Simulation summary

| Crystal | Symmetry | System | Method | Result |
|---|---|---|---|---|
| Rb2SrGeI6 | P4/mmm, tetragonal | at 1.5 GPa | PBEsol | calculated smallest direct gap 1.197 eV |
| MnSbO3F | P21/c | - | r2SCAN | largest spin moment on one atom 4.500 μB |
| SnGe | P63/mmc, hexagonal | at 6 GPa | PBE | density 7.045 g/cm³; mean distance to the nearest neighbour 2.839 Å; shortest distance from Sn to another atom 2.839 Å |
| TiCoNiSi3 | R3m | -2% biaxial strain in the (0001) plane | PBE | volume 13.6 Å³/atom |